| compound | space group | case | functional | result | measured |
|---|---|---|---|---|---|
| tetragonal yttrium gallium antimonide (Y$_2$GaSb$_4$) | P$\bar{4}$m2, tetragonal | - | r²SCAN | density 6.382 g/cm³; mean distance to the nearest neighbour 2.949 Å; lattice constant a 4.281 Å; lattice constant c 10.43 Å; mean distance from the Ga site to its 4 nearest neighbours 2.732 Å | - |
| orthorhombic Mg-Ti-Zr-Pd compound MgTiZrPd | Cmm2, orthorhombic | - | r²SCAN | density 5.945 g/cm³; mean distance to the nearest neighbour 2.783 Å; mean distance from Ti to its 13 nearest neighbours 2.938 Å | - |
| CdSbP | P3m1 | - | rVV10 | density 5.904 g/cm³; mean distance to the nearest neighbour 2.786 Å; lattice constant a 3.945 Å; lattice constant c 5.533 Å; mean distance from the Cd site to its 12 nearest neighbours 3.494 Å | - |
| zinc-blende CdSe | F-43m | +2% uniaxial strain along [110] | r²SCAN | density 5.469 g/cm³; mean distance to the nearest neighbour 2.660 Å; shortest distance from Cd to its first shell of neighbours 2.660 Å; longest distance from Cd to its first shell of neighbours 2.666 Å; mean transverse strain -0.735 % | unstrained CdSe (sphalerite, F-43m): density = 5.674 g/cm³ |
| tetragonal gold copper indium telluride (AuCuIn$_2$Te$_4$) | I$\bar{4}$2m, tetragonal | - | r²SCAN | density 6.536 g/cm³; mean distance to the nearest neighbour 2.661 Å; lattice constant a 6.346 Å; lattice constant c 12.62 Å; mean distance from the Au site to its 4 nearest neighbours 2.745 Å | - |
| AgNi5 | Pmmm | - | r²SCAN | density 9.490 g/cm³; mean distance to the nearest neighbour 2.443 Å; lattice constant a 2.563 Å; lattice constant b 3.433 Å; lattice constant c 7.981 Å; mean distance from the Ni site to its first shell of neighbours 2.511 Å | - |
| orthorhombic Al$_2$NP | Pmn2$_1$, orthorhombic | - | r²SCAN | density 2.802 g/cm³; mean distance to the nearest neighbour 2.017 Å; lattice constant a 3.428 Å; lattice constant b 6.177 Å; lattice constant c 5.537 Å; mean distance from the Al site to its first shell of neighbours 1.981 Å | - |
| NiPtH₆ | R3̄ | - | r²SCAN | density 7.198 g/cm³; mean distance to the nearest neighbour 1.608 Å; lattice constant a 4.338 Å; lattice constant c 11.04 Å; mean distance from the H site to its 2 nearest neighbours 1.634 Å | - |
| monoclinic Hf$_2$PtS$_4$Te$_2$ | Cm, monoclinic | - | r2SCAN+D3(BJ) | density 7.229 g/cm³; mean distance to the nearest neighbour 2.529 Å; lattice constant a 18.62 Å; lattice constant b 3.716 Å; lattice constant c 6.215 Å; β of the conventional cell 92.12 ° | - |
| monoclinic Ba$_4$Zn$_2$As$_3$P | Cm, monoclinic | - | HSE | density 5.140 g/cm³; mean distance to the nearest neighbour 2.831 Å; lattice constant a 15.01 Å; lattice constant b 6.541 Å; lattice constant c 6.895 Å; β of the conventional cell 116.7 ° | - |
| tetragonal Sr-Mg-In-Zn compound SrMg$_2$InZn | I4mm, tetragonal | - | r²SCAN | density 4.039 g/cm³; mean distance to the nearest neighbour 2.903 Å; lattice constant a 4.568 Å; lattice constant c 12.47 Å; mean distance from the Zn site to its 5 nearest neighbours 2.791 Å | - |
| cubic magnesium beryllium telluride (MgBe$_3$Te$_4$) | P$\bar{4}$3m, cubic | - | r²SCAN | density 4.602 g/cm³; mean distance to the nearest neighbour 2.521 Å; lattice constant a 5.874 Å; mean distance from Be to its 4 nearest neighbours 2.496 Å; mean distance from Mg to its 4 nearest neighbours 2.701 Å | - |
| tetragonal barium strontium gold sulfide (Ba$_4$SrAu$_2$S$_8$) | I4/mmm, tetragonal | - | r²SCAN | density 5.237 g/cm³; mean distance to the nearest neighbour 2.662 Å; lattice constant a 9.993 Å; lattice constant c 8.175 Å; mean distance from S to its nearest neighbour 2.405 Å | - |
| rhombohedral Ba-Ca-Pb compound BaCa$_3$Pb$_8$ | R32, rhombohedral | - | r²SCAN | density 7.149 g/cm³; mean distance to the nearest neighbour 3.153 Å; lattice constant a 11.20 Å; lattice constant c 12.28 Å; mean distance from the Pb site to its 3 nearest neighbours 3.034 Å | - |
| Cs2SbF5 | Cmcm | - | r²SCAN | density 4.698 g/cm³; mean distance to the nearest neighbour 2.295 Å; lattice constant a 6.643 Å; lattice constant b 14.33 Å; lattice constant c 7.164 Å; mean distance from Cs to its 5 nearest neighbours 3.051 Å | - |
| Zr4TeSe7 | P3m1 | - | r2SCAN+D3(BJ) | density 5.484 g/cm³; mean distance to the nearest neighbour 2.699 Å; lattice constant a 7.620 Å; lattice constant c 6.294 Å; mean distance from Te to its 3 nearest neighbours 2.894 Å; mean distance from Se to its 3 nearest neighbours 2.691 Å | - |
| orthorhombic La-Zn-Cu compound La$_2$ZnCu | Amm2, orthorhombic | - | GGA-PBEsol | density 6.940 g/cm³; mean distance to the nearest neighbour 2.857 Å; lattice constant a 4.465 Å; lattice constant b 3.758 Å; lattice constant c 11.60 Å; mean distance from the Zn site to its 9 nearest neighbours 3.018 Å | - |
| LaCu2Zn2B | P4/mmm | - | r²SCAN | density 7.148 g/cm³; mean distance to the nearest neighbour 2.338 Å; lattice constant a 4.095 Å; lattice constant c 5.647 Å; mean distance from the Cu site to its 2 nearest neighbours 2.047 Å | - |
| triclinic LiLa$_2$TaS$_4$O$_2$ | P1, triclinic | - | r²SCAN | density 5.154 g/cm³; mean distance to the nearest neighbour 2.216 Å; lattice constant a 5.997 Å; lattice constant b 6.235 Å; lattice constant c 6.241 Å; mean distance from the Li site to its 6 nearest neighbours 2.689 Å | - |
| orthorhombic Ca-Ga-Sn compound Ca$_2$GaSn | Amm2, orthorhombic | - | r²SCAN | density 3.935 g/cm³; mean distance to the nearest neighbour 2.992 Å; lattice constant a 4.346 Å; lattice constant b 4.591 Å; lattice constant c 11.36 Å; mean distance from the Ca site to its 7 nearest neighbours 3.274 Å | - |
| tetragonal hafnium titanium tantalum germanide (Hf$_3$TiTa$_4$Ge$_4$) | I4mm, tetragonal | - | r²SCAN | density 12.32 g/cm³; mean distance to the nearest neighbour 2.722 Å; lattice constant a 5.400 Å; lattice constant c 14.77 Å; mean distance from Hf to its 5 nearest neighbours 2.777 Å; mean distance from Ti to its 5 nearest neighbours 2.772 Å | - |
| tetragonal Pt$_4$SeS$_3$ | I$\bar{4}$2m, tetragonal | - | r²SCAN | density 10.22 g/cm³; mean distance to the nearest neighbour 2.336 Å; lattice constant a 5.004 Å; lattice constant c 12.40 Å; mean distance from S to its 4 nearest neighbours 2.337 Å; mean distance from Se to its 4 nearest neighbours 2.399 Å | - |
| tetragonal Ba-Al-Au-Ga compound BaAlAu$_2$Ga | I$\bar{4}$m2, tetragonal | - | r²SCAN | density 8.970 g/cm³; mean distance to the nearest neighbour 2.796 Å; lattice constant a 4.509 Å; lattice constant c 11.44 Å; mean distance from the Al site to its 4 nearest neighbours 2.609 Å | - |
| cubic lanthanum scandium oxide (La$_3$ScO) | Pm$\bar{3}$m, cubic | - | r²SCAN | density 5.888 g/cm³; mean distance to the nearest neighbour 2.775 Å; lattice constant a 5.126 Å; mean distance from the Sc site to its 12 nearest neighbours 3.625 Å | - |
| tetragonal Pt-Rh-Al compound Pt$_2$Rh$_3$Al$_5$ | P4/mmm, tetragonal | - | r²SCAN | density 10.11 g/cm³; mean distance to the nearest neighbour 2.602 Å; lattice constant a 3.073 Å; lattice constant c 14.51 Å; mean distance from the Pt site to its 8 nearest neighbours 2.633 Å | - |
| rhombohedral Ni-Ag compound Ni$_2$Ag$_3$ | R$\bar{3}$m, rhombohedral | - | r²SCAN | density 10.05 g/cm³; mean distance to the nearest neighbour 2.678 Å; lattice constant a 2.753 Å; lattice constant c 33.30 Å; mean distance from the Ag site to its 12 nearest neighbours 2.760 Å | - |
| Ti2MoSi6 | C222 | - | r²SCAN | density 4.842 g/cm³; mean distance to the nearest neighbour 2.536 Å; lattice constant a 4.683 Å; lattice constant b 8.133 Å; lattice constant c 6.487 Å; mean distance from the Ti site to its 10 nearest neighbours 2.650 Å | - |
| monoclinic hafnium niobium vanadium carbide (HfNbV$_2$C$_4$) | P2/m, monoclinic | - | r²SCAN | density 8.437 g/cm³; mean distance to the nearest neighbour 2.149 Å; lattice constant a 5.315 Å; lattice constant b 3.091 Å; lattice constant c 5.356 Å; β of the conventional cell 109.6 ° | - |
| tetragonal Eu-Ag-Zn compound EuAg$_2$Zn$_2$ | I4/mmm, tetragonal | - | GGA-PBEsol | density 8.373 g/cm³; mean distance to the nearest neighbour 2.677 Å; lattice constant a 4.206 Å; lattice constant c 11.18 Å; mean distance from the Eu site to its 16 nearest neighbours 3.358 Å | - |
| RbAg3TeSe | P3m1 | - | HSE | density 4.734 g/cm³; mean distance to the nearest neighbour 2.747 Å; lattice constant a 6.035 Å; lattice constant c 6.845 Å; mean distance from Ag to its 6 nearest neighbours 2.875 Å | - |
| B3 ZnO | - | uniaxially strained by +1.2% along [001] | HSE | density 5.653 g/cm³; mean distance to the nearest neighbour 1.980 Å; shortest distance from O to its first shell of neighbours 1.980 Å; longest distance from O to its first shell of neighbours 1.980 Å; mean transverse strain -0.509 % | unstrained ZnO (zincite, P63mc): density = 5.675 g/cm³ (298 K, theoretical, from X-ray diffraction) |
| SrCaTi2O6 | R3 | - | r²SCAN | density 4.206 g/cm³; mean distance to the nearest neighbour 1.981 Å; lattice constant a 5.332 Å; lattice constant c 15.37 Å; mean distance from Ca to its 6 nearest neighbours 2.348 Å; mean distance from Sr to its 6 nearest neighbours 2.517 Å | - |